DFT results

[GGA-PBEsol] ordered Al1.5Ga2.5CO4 in P1: heat of formation = -1.7 eV atom⁻¹
[r²SCAN] InScRb2I2Br4 in P-1: heat of formation = -1.8 eV atom⁻¹